amorphous SiO2 with 4.1 OH/nm², reaction O-[C5H15N2Si]* + Hf(NMe2)4 → O-Hf(NMe2)3* + [C5H15N2Si]NMe2 (Hf(NMe2)4 = tetrakis(dimethylamido)hafnium) at a full inhibitor layer of tris(dimethylamino)(methyl)silane (bound by SiMe(NMe2)3 + H* → SiC5H15N2* + C2H7N; 1.4 per nm²), less one molecule per cell,, 1.45 nm² supercell; HSE06-D3(BJ)//r²SCAN+rVV10 (remark: not checked against measurements; one patch of a glass that a learned potential made; the slab has a lower form); transition-state energy referenced to the reactants at infinite separation: 0.59 eV; ΔE‡ (from the adsorbed state): 1.92 eV; energy change of reaction from isolated reactants to adsorbed products: -0.24 eV; reaction energy to the fully separated products, referenced to the separated reactants: -0.22 eV
hydrogenated amorphous silicon carbonitride (SiCN:H) with 39% H (modelled as Si36N22C28H54), reaction Si-CH3 + H2O → Si-OH + CH4 of one molecule with one Si-CH3 bond, at one 1.87 Å bond picked as typical, with the attacked Si bonded to 2 N and 2 C, and the leaving C to 3 H and 1 Si at angles of 110°, 111° and 113° to the bond; PBE0-D3(BJ) on r²SCAN+rVV10 geometries (remark: barely checked against measurements; the glass is a bond-switching model; probably about 0.2 eV too low, to judge by coupled cluster on molecules); ΔE‡ (relative to the separated gas molecule and glass): 2.01 eV; reaction barrier measured from the molecule's most stable state beside the bond: 2.65 eV
bare Cu(111) surface, reaction Ru(EtCp)2 → Ru(EtCp)* + EtCp* (Ru(EtCp)2 = bis(ethylcyclopentadienyl)ruthenium) at a full inhibitor layer of hexanethiol (bound by HexSH → C6H13S* + ½ H2; 6.1 per nm²), 1.48 nm² supercell; r²SCAN+rVV10 (remark: not checked against measurements; from a constrained structure, not a true saddle; the inhibitors move aside, over an unknown barrier); transition-state energy referenced to the reactants at infinite separation: 11.17 eV; ΔE‡ (from the adsorbed state): 11.63 eV; transition-state destabilization by the inhibitor (positive if raised), inhibited minus uninhibited surface at their respective best sites: 11.30 eV
disordered RuO2 layer on Ru(0001), with 3.8 OH per nm² (a model of ruthenium's native oxide), reaction Ru(tmm)(CO)3 → Ru(tmm)(CO)2* + CO* (and then CO leaves to the gas; Ru(tmm)(CO)3 = tricarbonyl(trimethylenemethane)ruthenium), 1.57 nm² supercell; rev-vdW-DF2//r²SCAN+rVV10 (remark: r2SCAN+rVV10 missed its lab check on barriers; its electronic state is in doubt; one patch of a glass that a learned potential made); transition-state energy referenced to the reactants at infinite separation: 0.51 eV
bare Co(0001) surface, reaction Ru(tmm)(CO)3 → Ru(tmm)(CO)2* + CO* (Ru(tmm)(CO)3 = tricarbonyl(trimethylenemethane)ruthenium) at a full inhibitor layer of aniline (bound by aniline → C6H6N* + ½ H2; 2.0 per nm²), less one molecule per cell,, 1.47 nm² supercell; r²SCAN+rVV10 (remark: not checked against measurements; from a constrained structure, not a true saddle); transition-state energy referenced to the reactants at infinite separation: -3.55 eV; transition-state destabilization by the inhibitor (positive if raised), inhibited minus uninhibited surface at their respective best sites: -0.87 eV
bare W(110) surface, reaction [C5H7O2]* + Mo(CO)6 → [C5H7O2]Mo(CO)5* + CO at a full inhibitor layer of acetylacetone (enol) (bound by Hacac → C5H7O2* + ½ H2; 2.7 per nm²), 1.48 nm² supercell; optB88-vdW//r²SCAN+rVV10 (remark: not checked against measurements); transition-state energy referenced to the reactants at infinite separation: 1.46 eV; ΔE‡ (from the adsorbed state): 1.96 eV; energy change of reaction from isolated reactants to adsorbed products: 0.91 eV; reaction energy to the fully separated products, referenced to the separated reactants: 0.92 eV
hydroxylated m-ZrO2(-111) slab carrying 4.5 bridging OH per nm², reaction MoCl5 → MoCl4* + Cl*, 1.33 nm² supercell; r²SCAN+rVV10 (remark: this method missed its lab check on barriers; an unconfirmed saddle; other bonds change too; the saddle may be that of another motion); transition-state energy referenced to the reactants at infinite separation: -2.94 eV
non-crystalline SiC hydrogenated to 42 at.% H (cell formula Si40C44H60), reaction Si-Si + H2 → Si-H + H-Si of one molecule with one Si-Si bond, at one 2.4 Å bond picked as typical, with the attacked Si bonded to 3 C and 1 Si, and the leaving Si to 1 H, 1 C and 2 Si at angles of 106°, 107° and 115° to the bond; r²SCAN+rVV10 (remark: barely checked against measurements; the glass is a bond-switching model; other bonds change too; probably about 0.2 eV too low, to judge by coupled cluster on molecules; the highest of 2 saddles; a higher saddle may lie on the way); ΔE‡ (relative to the separated gas molecule and glass): 2.43 eV; reaction barrier measured from the molecule's most stable state beside the bond: 2.54 eV
amorphous Ta2O5 with 4.7 OH/nm², reaction O-H* + Ru(EtCp)2 → O-Ru(EtCp)* + EtCpH (Ru(EtCp)2 = bis(ethylcyclopentadienyl)ruthenium) at a full inhibitor layer of trimethoxy(propyl)silane (bound by Si(nPr)(OMe)3 + H* → SiC5H13O2* + CH4O; 1.6 per nm²), 1.27 nm² supercell; r²SCAN+rVV10 (remark: not checked against measurements; an unconfirmed saddle; one patch of a glass that a learned potential made; the slab has a lower form); transition-state energy referenced to the reactants at infinite separation: 0.76 eV; ΔE‡ (from the adsorbed state): 1.69 eV; transition-state destabilization by the inhibitor (positive if raised), inhibited minus uninhibited surface at their respective best sites: 0.63 eV
amorphous Al2O3 with 7.2 OH/nm², reaction O-H* + WCl5 → O-WCl4* + HCl, 1.11 nm² supercell; HSE06-D3(BJ)//r²SCAN+rVV10 (remark: r2SCAN+rVV10 missed its lab check on barriers; a lower path may exist; one patch of a glass that a learned potential made; the slab has a lower form); transition-state energy referenced to the reactants at infinite separation: -1.54 eV
amorphous HfO2 with 6.7 OH/nm², reaction O-[C3H9Si]* + Hf(NMe2)4 → O-Hf(NMe2)3* + [C3H9Si]NMe2 (Hf(NMe2)4 = tetrakis(dimethylamido)hafnium) at a full inhibitor layer of (dimethylamino)trimethylsilane (bound by SiMe3(NMe2) + H* → SiC3H9* + C2H7N; 2.5 per nm²), 1.19 nm² supercell; rev-vdW-DF2//r²SCAN+rVV10 (remark: not checked against measurements; an unconfirmed saddle; one patch of a glass that a learned potential made; other bonds change too); transition-state energy referenced to the reactants at infinite separation: 1.14 eV; ΔE‡ (from the adsorbed state): 1.90 eV
bare Ru(0001) surface, reaction Ru(tmm)(CO)3 → C7H5O3Ru* + H* (by C-H scission; Ru(tmm)(CO)3 = tricarbonyl(trimethylenemethane)ruthenium) at a full inhibitor layer of acetylacetone (enol) (bound by Hacac → C5H7O2* + ½ H2; 2.5 per nm²), less one molecule per cell,, 1.57 nm² supercell; optB88-vdW//r²SCAN+rVV10 (remark: not checked against measurements; the top may be a constrained point on the way into the layer); transition-state energy referenced to the reactants at infinite separation: -0.48 eV; transition-state destabilization by the inhibitor (positive if raised), inhibited minus uninhibited surface at their respective best sites: 2.24 eV
non-crystalline Si3N4 with 4.3 surface NH2 and 4.3 surface NH per square nanometer, reaction [C4H10N]H* + Ru(EtCp)2 → [C4H10N]Ru(EtCp)* + EtCpH (Ru(EtCp)2 = bis(ethylcyclopentadienyl)ruthenium) at a full inhibitor layer of butylamine (bound by BuNH2 → C4H11N*; 1.7 per nm²), 1.16 nm² supercell; r²SCAN+rVV10 (remark: not checked against measurements; a spectator ligand has slipped on or left its metal; an unconfirmed saddle; its edge-sharing tetrahedra may be unusually reactive; one patch of a glass that a learned potential made; other bonds change too; the slab has a lower form); transition-state energy referenced to the reactants at infinite separation: 2.41 eV; ΔE‡ (from the adsorbed state): 3.52 eV
OSG network (SiCOH) of composition Si32C16O48H32 whose bridging units are 25% CH2, reaction Si-O + H2O → Si-OH + H-O of one molecule with one Si-O bond, single 1.63 Å bond picked for low TS energy, attacked Si 4-fold coordinated by O, leaving O 2-fold coordinated by Si, bond angle at that O 134°; r²SCAN on r²SCAN+rVV10 geometries (remark: barely checked against measurements; the glass is a bond-switching model; probably about 0.2 eV too low, to judge by coupled cluster on molecules); ΔE‡ (relative to the separated gas molecule and glass): 1.02 eV; reaction barrier measured from the molecule's most stable state beside the bond: 1.39 eV
bare TiN(100) surface, reaction Mo(PhEt)2 → Mo(PhEt)* + PhEt* (Mo(PhEt)2 = bis(ethylbenzene)molybdenum) at a full inhibitor layer of ethanol (bound by EtOH → C2H5O* + ½ H2; 6.7 per nm²), 1.78 nm² supercell; r²SCAN+rVV10 (remark: not checked against measurements; a structure isn't fully relaxed; a surface atom is drawn up, over an unknown barrier; from a constrained structure, not a true saddle); transition-state energy referenced to the reactants at infinite separation: 7.56 eV; transition-state destabilization by the inhibitor (positive if raised), inhibited minus uninhibited surface at their respective best sites: 7.58 eV
PSG with a 1:8 P:Si atomic ratio (modeled as Si32P4O74), reaction P-O + HF → P-F + H-O of one molecule with one P-O bond, one typical site, d(P–O) = 1.56 Å, ∠P–O–Si = 143°, attacked P coordination 4 O, leaving O coordination 1 P + 1 Si; rev-vdW-DF2 on r²SCAN+rVV10 geometries (remark: barely checked against measurements; the glass is a bond-switching model; other bonds change too; probably about 0.2 eV too low, to judge by coupled cluster on molecules; the highest of 3 saddles; the H passes by way of another atom; a higher saddle may lie on the way); ΔE‡ (relative to the separated gas molecule and glass): 0.87 eV; reaction barrier measured from the molecule's most stable state beside the bond: 1.41 eV